First-principles data

## Sc4BiS2 (Cmcm)
r2SCAN results
scandium 3d density of states at the Fermi energy per eV per scandium atom: 0.58
bismuth 6s density of states at the Fermi energy per eV per bismuth atom: 0.002
bismuth 6p density of states at the Fermi energy per eV per bismuth atom: 0.041
sulfur 3p density of states at the Fermi energy per eV per sulfur atom: 0.027

## Y2Cu3Au (Fmmm)
r2SCAN results
yttrium 4d density of states at the Fermi energy per eV per yttrium atom: 0.82
copper 3d density of states at the Fermi energy per eV per copper atom: 0.073
gold 5d density of states at the Fermi energy per eV per gold atom: 0.056

## CaPt3Ga4 (P4/mmm)
r2SCAN results
calcium 3d density of states at the Fermi energy per eV per calcium atom: 0.39
platinum 5d density of states at the Fermi energy per eV per platinum atom: 0.28
gallium 4s density of states at the Fermi energy per eV per gallium atom: 0.073
gallium 4p density of states at the Fermi energy per eV per gallium atom: 0.36

## LaYCu2Ge2 (P-3m1)
r2SCAN results
lanthanum 5d density of states at the Fermi energy per eV per lanthanum atom: 0.68
lanthanum 4f density of states at the Fermi energy per eV per lanthanum atom: 0.029
yttrium 4d density of states at the Fermi energy per eV per yttrium atom: 0.25
copper 3d density of states at the Fermi energy per eV per copper atom: 0.067
germanium 4s density of states at the Fermi energy per eV per germanium atom: 0.003
germanium 4p density of states at the Fermi energy per eV per germanium atom: 0.12

## Fe3PdP4 (Pm)
r2SCAN results
iron 3d density of states at the Fermi energy per eV per iron atom: 0.28
palladium 4d density of states at the Fermi energy per eV per palladium atom: 0.070
phosphorus 3p density of states at the Fermi energy per eV per phosphorus atom: 0.083

## MnRuZn2 (I4/mmm)
r2SCAN results
manganese 3d density of states at the Fermi energy per eV per manganese atom: 0.29
ruthenium 4d density of states at the Fermi energy per eV per ruthenium atom: 0.55
zinc 3d density of states at the Fermi energy per eV per zinc atom: 0.007

## Mn6Ni16P7 (Fm-3m)
r2SCAN results
manganese 3d density of states at the Fermi energy per eV per manganese atom: 0.18
nickel 3d density of states at the Fermi energy per eV per nickel atom: 0.24
phosphorus 3p density of states at the Fermi energy per eV per phosphorus atom: 0.12

## SrNi6As2 (P4/mmm)
r2SCAN results
strontium 4d density of states at the Fermi energy per eV per strontium atom: 0.22
nickel 3d density of states at the Fermi energy per eV per nickel atom: 0.87
arsenic 4s density of states at the Fermi energy per eV per arsenic atom: 0.031
arsenic 4p density of states at the Fermi energy per eV per arsenic atom: 0.44

## LaAg2Zn (Fm-3m)
r2SCAN results
lanthanum 5d density of states at the Fermi energy per eV per lanthanum atom: 2.62
lanthanum 4f density of states at the Fermi energy per eV per lanthanum atom: 0.15
silver 4d density of states at the Fermi energy per eV per silver atom: 0.097
zinc 3d density of states at the Fermi energy per eV per zinc atom: 0.007

## Ba2AgGa4Sn3 (P-4m2)
r2SCAN results
barium 5d density of states at the Fermi energy per eV per barium atom: 0.45
silver 4d density of states at the Fermi energy per eV per silver atom: 0.070
gallium 4s density of states at the Fermi energy per eV per gallium atom: 0.13
gallium 4p density of states at the Fermi energy per eV per gallium atom: 0.38
tin 5s density of states at the Fermi energy per eV per tin atom: 0.076
tin 5p density of states at the Fermi energy per eV per tin atom: 0.26

## LaY3Mg2 (P4/mmm)
r2SCAN results
lanthanum 5d density of states at the Fermi energy per eV per lanthanum atom: 1.37
lanthanum 4f density of states at the Fermi energy per eV per lanthanum atom: 0.11
yttrium 4d density of states at the Fermi energy per eV per yttrium atom: 1.11

## Mg2Ga6Al (Amm2)
r2SCAN results
gallium 4s density of states at the Fermi energy per eV per gallium atom: 0.094
gallium 4p density of states at the Fermi energy per eV per gallium atom: 0.28
aluminum 3p density of states at the Fermi energy per eV per aluminum atom: 0.25

## hcp Dy (P63/mmc)
r2SCAN results
dysprosium 5d density of states at the Fermi energy per eV per dysprosium atom: 0.78

## Sr2Au9Bi (R-3m)
r2SCAN results
strontium 4d density of states at the Fermi energy per eV per strontium atom: 0.24
gold 5d density of states at the Fermi energy per eV per gold atom: 0.049
bismuth 6s density of states at the Fermi energy per eV per bismuth atom: 0.013
bismuth 6p density of states at the Fermi energy per eV per bismuth atom: 0.50

## La3Pd2Pt (Cmmm)
r2SCAN results
lanthanum 5d density of states at the Fermi energy per eV per lanthanum atom: 0.90
lanthanum 4f density of states at the Fermi energy per eV per lanthanum atom: 0.11
palladium 4d density of states at the Fermi energy per eV per palladium atom: 0.18
platinum 5d density of states at the Fermi energy per eV per platinum atom: 0.19

## Hf3ZrZnGa11 (P4mm)
r2SCAN results
hafnium 5d density of states at the Fermi energy per eV per hafnium atom: 0.44
zirconium 4d density of states at the Fermi energy per eV per zirconium atom: 0.44
zinc 3d density of states at the Fermi energy per eV per zinc atom: 0.010
gallium 4s density of states at the Fermi energy per eV per gallium atom: 0.034
gallium 4p density of states at the Fermi energy per eV per gallium atom: 0.11

## Ir2CuB2 (I4/mmm)
r2SCAN results
iridium 5d density of states at the Fermi energy per eV per iridium atom: 0.39
copper 3d density of states at the Fermi energy per eV per copper atom: 0.26
boron 2p density of states at the Fermi energy per eV per boron atom: 0.13

## Au7In2SnBi2 (C2/m)
r2SCAN results
gold 5d density of states at the Fermi energy per eV per gold atom: 0.11
indium 5s density of states at the Fermi energy per eV per indium atom: 0.092
indium 5p density of states at the Fermi energy per eV per indium atom: 0.40
tin 5s density of states at the Fermi energy per eV per tin atom: 0.11
tin 5p density of states at the Fermi energy per eV per tin atom: 0.57
bismuth 6s density of states at the Fermi energy per eV per bismuth atom: 0.017

## Y10Sn4C3 (I4/mmm)
r2SCAN results
yttrium 4d density of states at the Fermi energy per eV per yttrium atom: 0.56
tin 5s density of states at the Fermi energy per eV per tin atom: 0.004
tin 5p density of states at the Fermi energy per eV per tin atom: 0.069
carbon 2p density of states at the Fermi energy per eV per carbon atom: 0.044

## MnPd3Au2 (Cmmm)
r2SCAN results
manganese 3d density of states at the Fermi energy per eV per manganese atom: 0.099
palladium 4d density of states at the Fermi energy per eV per palladium atom: 0.17
gold 5d density of states at the Fermi energy per eV per gold atom: 0.12

## YIrZn (Cmcm)
r2SCAN results
yttrium 4d density of states at the Fermi energy per eV per yttrium atom: 0.62
iridium 5d density of states at the Fermi energy per eV per iridium atom: 0.31
zinc 3d density of states at the Fermi energy per eV per zinc atom: 0.014

## Rh2CrGa (I4/mmm)
r2SCAN results
rhodium 4d density of states at the Fermi energy per eV per rhodium atom: 0.41
chromium 3d density of states at the Fermi energy per eV per chromium atom: 0.66
gallium 4s density of states at the Fermi energy per eV per gallium atom: 0.007
gallium 4p density of states at the Fermi energy per eV per gallium atom: 0.12

## Sc2Zn3Al3 (Pm)
r2SCAN results
scandium 3d density of states at the Fermi energy per eV per scandium atom: 0.74
zinc 3d density of states at the Fermi energy per eV per zinc atom: 0.017
aluminum 3p density of states at the Fermi energy per eV per aluminum atom: 0.34

## Cr2SiB2 (Cmmm)
r2SCAN results
chromium 3d density of states at the Fermi energy per eV per chromium atom: 0.65
silicon 3p density of states at the Fermi energy per eV per silicon atom: 0.049
boron 2p density of states at the Fermi energy per eV per boron atom: 0.033

## Pd8Al2Se (C2/m)
r2SCAN results
palladium 4d density of states at the Fermi energy per eV per palladium atom: 0.29
aluminum 3p density of states at the Fermi energy per eV per aluminum atom: 0.35
selenium 4p density of states at the Fermi energy per eV per selenium atom: 0.48

## Ni3Ir (C2/m)
r2SCAN results
nickel 3d density of states at the Fermi energy per eV per nickel atom: 0.99
iridium 5d density of states at the Fermi energy per eV per iridium atom: 0.87

## Heusler Co2FeGa
r2SCAN results
cobalt 3d density of states at the Fermi energy per eV per cobalt atom: 0.44
iron 3d density of states at the Fermi energy per eV per iron atom: 0.13
gallium 4s density of states at the Fermi energy per eV per gallium atom: 0.031
gallium 4p density of states at the Fermi energy per eV per gallium atom: 0.20

## V5Fe2 (C2/m)
r2SCAN results
vanadium 3d density of states at the Fermi energy per eV per vanadium atom: 0.71
iron 3d density of states at the Fermi energy per eV per iron atom: 0.34

## Y2PtSe (R-3m)
r2SCAN results
yttrium 4d density of states at the Fermi energy per eV per yttrium atom: 0.95
platinum 5d density of states at the Fermi energy per eV per platinum atom: 0.088
selenium 4p density of states at the Fermi energy per eV per selenium atom: 0.11

## Ba2MnIr3O12 (R-3m)
r2SCAN results
barium 5d density of states at the Fermi energy per eV per barium atom: 0.050
manganese 3d density of states at the Fermi energy per eV per manganese atom: 0.14
iridium 5d density of states at the Fermi energy per eV per iridium atom: 0.83
oxygen 2p density of states at the Fermi energy per eV per oxygen atom: 0.19

## Ba2Ge3 (Imm2)
r2SCAN results
barium 5d density of states at the Fermi energy per eV per barium atom: 0.42
germanium 4s density of states at the Fermi energy per eV per germanium atom: 0.016
germanium 4p density of states at the Fermi energy per eV per germanium atom: 0.42

## PdRh2Te4 (C2/m)
r2SCAN results
palladium 4d density of states at the Fermi energy per eV per palladium atom: 0.50
rhodium 4d density of states at the Fermi energy per eV per rhodium atom: 0.38
tellurium 5s density of states at the Fermi energy per eV per tellurium atom: 0.039
tellurium 5p density of states at the Fermi energy per eV per tellurium atom: 0.42